W on free-standing 1L h-BN with a V_B whose 3 under-coordinated rim atoms are replaced by O
functional: HSE06+rVV10 on r2SCAN+rVV10 geometries
remark: the same calculation in r2SCAN+rVV10 missed its lab check; the top is a crossing of two electronic states
ETS − E_free atom for penetration through the sheet: 2.05 eV
energy at the top of the pass-through path measured from the adatom state on the pristine monolayer: 2.37 eV

one Cs atom on free-standing pristine monolayer 1T-PtSe2
functional: RPBE on r2SCAN+rVV10 geometries
remark: the same calculation in r2SCAN+rVV10 missed its lab check; may not be converged
ETS − E_free atom for penetration through the sheet: 4.09 eV

lone tantalum atom on a free-standing one-layer 1T-PtSe₂ membrane with one missing Se atom in the top face
functional: RPBE on r2SCAN+rVV10 geometries
remark: the same calculation in r2SCAN+rVV10 missed its lab check; may not be converged
ETS − E_free atom for penetration through the sheet: -3.43 eV

single Fe atom on a pristine 2D InSe sheet, one monolayer thick and freestanding
functional: RPBE on r2SCAN+rVV10 geometries
remark: the same calculation in r2SCAN+rVV10 missed its lab check; may not be converged
ETS − E_free atom for penetration through the sheet: -1.00 eV

lone scandium atom on a free-standing one-layer 1T-PtSe₂ membrane with one missing Se atom in the top face
functional: RPBE on r2SCAN+rVV10 geometries
remark: the same calculation in r2SCAN+rVV10 missed its lab check
ETS − E_free atom for penetration through the sheet: -4.09 eV
energy at the top of the pass-through path measured from the adatom state on the pristine monolayer: -0.54 eV

one Mo atom on free-standing monolayer h-BN with a four-atom hole (one N and its three neighbours) whose 6 rim atoms each carry one H
functional: rev-vdW-DF2 on r2SCAN+rVV10 geometries
remark: the same calculation in r2SCAN+rVV10 missed its lab check
ETS − E_free atom for penetration through the sheet: 0.82 eV
energy at the top of the pass-through path measured from the adatom state on the pristine monolayer: 1.08 eV

one Ti atom on substrate-free monolayer 1H-MoS₂ with a Mo-centred vacancy complex that includes all six S neighbours, three from each face
functional: HSE06+rVV10 on r2SCAN+rVV10 geometries
remark: the same calculation in r2SCAN+rVV10 missed its lab check; the top is a crossing of two electronic states; the empty opening is metastable
ETS − E_free atom for penetration through the sheet: -6.39 eV
energy at the top of the pass-through path measured from the adatom state on the pristine monolayer: -4.17 eV

one Zr atom on free-standing monolayer 1H-NbS2 with two S vacancies, one in each face and as close as they can be
functional: r2SCAN+rVV10 on rev-vdW-DF2 geometries
remark: this method missed its lab check; noisy, as this method makes the sheet falsely magnetic
ETS − E_free atom for penetration through the sheet: -5.19 eV
energy at the top of the pass-through path measured from the adatom state on the pristine monolayer: 2.09 eV

one Co adatom on freestanding perfect 1H-WSe₂ monolayer with the in-plane lattice expanded by 6% biaxially
functional: rev-vdW-DF2 on r2SCAN+rVV10 geometries
remark: the same calculation in r2SCAN+rVV10 missed its lab check; may not be converged
ETS − E_free atom for penetration through the sheet: -2.26 eV

single Nb atom on freestanding pristine monolayer WSe₂ in the 1H phase
functional: HSE06+rVV10 on r2SCAN+rVV10 geometries
remark: the same calculation in r2SCAN+rVV10 missed its lab check
ETS − E_free atom for penetration through the sheet: -0.87 eV

lone sodium atom on a free-standing one-layer 1H-MoS₂ membrane with a small pore of two neighbouring missing S columns
functional: rev-vdW-DF2 on r2SCAN+rVV10 geometries
remark: the same calculation in r2SCAN+rVV10 missed its lab check
ETS − E_free atom for penetration through the sheet: 1.55 eV
energy at the top of the pass-through path measured from the adatom state on the pristine monolayer: 2.74 eV

single Fe atom on a suspended 1T-PtSe₂ monolayer containing a single Pt vacancy
functional: rev-vdW-DF2 on r2SCAN+rVV10 geometries
remark: the same calculation in r2SCAN+rVV10 missed its lab check; may not be converged; the atom pulls one of the sheet's from its place
ETS − E_free atom for penetration through the sheet: -3.28 eV
energy at the top of the pass-through path measured from the adatom state on the pristine monolayer: -1.06 eV

one Pb atom on free-standing pristine monolayer GaSe
functional: RPBE on r2SCAN+rVV10 geometries
remark: the same calculation in r2SCAN+rVV10 missed its lab check; the top is a crossing of two electronic states
ETS − E_free atom for penetration through the sheet: 1.51 eV

single Mg atom on suspended single-layer GaS with one V_S in the top face
functional: RPBE on r2SCAN+rVV10 geometries
remark: the same calculation in r2SCAN+rVV10 missed its lab check
ETS − E_free atom for penetration through the sheet: 1.19 eV
energy at the top of the pass-through path measured from the adatom state on the pristine monolayer: 1.14 eV

lone hafnium atom on a free-standing one-layer 1T-HfS₂ membrane with one missing S atom in the top face
functional: HSE06+rVV10 on r2SCAN+rVV10 geometries
remark: the same calculation in r2SCAN+rVV10 missed its lab check
ETS − E_free atom for penetration through the sheet: -2.67 eV
energy at the top of the pass-through path measured from the adatom state on the pristine monolayer: 2.00 eV

one Pb atom on free-standing monolayer 1T-ZrS2 with two S vacancies, one in each face and as close as they can be
functional: rev-vdW-DF2 on r2SCAN+rVV10 geometries
remark: the same calculation in r2SCAN+rVV10 missed its lab check; may not be converged; the empty opening is metastable
ETS − E_free atom for penetration through the sheet: -1.67 eV
energy at the top of the pass-through path measured from the adatom state on the pristine monolayer: 0.91 eV